Ta5Ru in C2/m by DFT-PBEsol → volume 16.8 Å³/atom
C54 TiGe2 in Fddd, +1% biaxial strain in the (001) plane, other dimensions held by hybrid DFT (HSE06) → calculated Eg 0.00 eV [observed: unstrained TiGe2 (Fddd): band gap 0 eV (metallic, no gap)]
Au2InAlS2Se2 in P1 by DFT (r2SCAN) → volume 24.6 Å³/atom
LiAg3O2 in Pn-3m by DFT (r2SCAN) → theoretical density 6.955 g cm⁻³, mean nearest-neighbour distance 2.413 angstrom, lattice parameter along the a axis 5.573 angstrom, average distance d_avg from Li to the 4 nearest atoms 2.413 angstrom, average distance d_avg from Ag to the 4 nearest atoms 2.413 angstrom [observed: LiAg3O2 (Ibam): density 7.04 g/cm³]
Al2TeSe in C2 by DFT (r2SCAN) → formation energy from the elements -0.31 eV/atom
Y2Se2Te in Immm by PET-OMAD-S (machine-learned potential) → volume 30.7 Å³/atom
AlPdAu6 in I4/mmm by DFT (LDA) (remark: doubtful: it includes the strain energy of another functional's geometry) → formation energy from the elements -0.21 eV/atom
Cs3RbTe2 in P-4m2 by optPBE-vdW → calculated direct band gap 1.674 eV
Mo3AlGa2Sb3 in Fmm2, -2.4% biaxial strain in the (100) plane, other dimensions held by PBEsol+DMFT → long-time d-shell moment in the paramagnet (maximum over sites) 0.051 μ_B, maximum instantaneous local moment of a d shell 1.707 μ_B, quasiparticle mass enhancement 1/Z 1.081
Hf2ZrTiN4 in P-6m2 by hybrid DFT (HSE06) → volume 11.1 Å³/atom
nickel(II) stannate (NiSnO3) in R3c by PET-OMat-S (machine-learned potential) (remark: not the ground state; without LO-TO splitting) → maximum zone-center phonon frequency (no LO-TO splitting) 644 cm^-1
KHgF in P4/nmm by DFT-PBEsol (remark: doubtful) → direction-averaged hole mass mh (harmonic mean) 0.318 m_e
CGe2Si5 in P3m1 by DFT-PBEsol → lowest Γ-point phonon frequency excluding acoustic modes (imaginary reported as negative) 69.19 cm^-1
ScAlWO6 in P312 by DFT-PBEsol → elastic Debye temperature θD 584.1 K
MnNiPtAl in F-43m by hybrid DFT (HSE06) (remark: doubtful: the cell is unstable against strain in DFT) → elastic stiffness coefficient c11 72.61 GPa, elastic stiffness coefficient c12 193.3 GPa, elastic stiffness coefficient c44 101.8 GPa
Cd3Zn2S5 in R3m by DFT (r2SCAN) → volume 23.0 Å³/atom
Sr2CoZnO2Se2 in P3m1, -1.5% uniaxial strain along [11-20], other dimensions held by v2-sregTM (remark: not the ground state) → magnetic moment per atom 0.37 μB/atom
Mg2TaN3 in C2/c by hybrid DFT (HSE06) → lattice parameter along the a axis 9.456 angstrom, lattice parameter b 6.156 angstrom, unit cell dimension c 5.674 angstrom, theoretical density 6.152 g cm⁻³, mean nearest-neighbour distance 2.005 angstrom, ∠(a, c) of the conventional cell 117.4 deg
Sr2SnO2SeS in Cm, (100) plane strained biaxially by -0.5% by DFT (r2SCAN) → strain energy Es 0.394 meV atom⁻¹, average in-plane normal stress (+ tensile, − compressive) -0.612 GPa
Fr2AgAsCl6 in Fm-3m by DFT-PBEsol → formation energy from the elements -1.25 eV/atom
BaTaO3 in Pm-3m, at the lattice parameters of BaScO3 by vdW-DF-cx → density of states within about 0.2 eV of the Fermi energy 0.250 states/eV per atom
In4Ni4Bi3Sb in P-43m by DFT-PBEsol → density of states within about 0.4 eV of the Fermi energy 0.455 states/eV per atom, Voigt–Reuss–Hill shear modulus 27.37 GPa, Hill Young's modulus EH 74.23 GPa, ω_max(Γ) of the simulation cell 170.4 cm^-1, energy of mixing ΔE_mix (reference states: InNiSb and InNiBi, both in space group F-43m) -0.506 meV atom⁻¹, Poisson's ratio (Voigt–Reuss–Hill average) 0.356
ZrCu2Ga in Fm-3m by DFT-PBEsol → elastic Debye temperature θD 307.4 K
Rb2KTeF in P4/mmm by hybrid DFT (HSE06) → calculated Eg 2.98 eV
KAgSiF6 in P312 by DFT (r2SCAN) → electron band mass 0.70 m_e
Cd3ZnSe4 in R3m by DFT (r2SCAN) → volume 27.3 Å³/atom
BaPdInAl in R3m by hybrid DFT (HSE06) → elastic Debye temperature θD 207.4 K
Bi4As2Se3 in P-3m1, -3% strain applied along the [1-100] axis by r²SCAN+D3(BJ) → strain energy Es 6.431 meV atom⁻¹, uniaxial normal stress (compression negative) -2.413 GPa
PdSiF6 in R-3m by DFT-PBEsol (remark: doubtful) → theoretical density 2.295 g cm⁻³, lattice parameter along the a axis 10.64 angstrom, ⟨d⟩ from the Si site to its 12 NNs 2.873 angstrom
tellurium disulfide (TeS2) in C2, (100) plane strained biaxially by +1.2% by HSE06+D3(BJ) → calculated direct band gap 2.111 eV
WNiPd3 in Cm by DFT-PBEsol → calculated Eg 0.00 eV
GaBrI2 in P-1, pressurized to 8 GPa by rVV10 (remark: without LO-TO splitting) → maximum zone-center phonon frequency (no LO-TO splitting) 275 cm^-1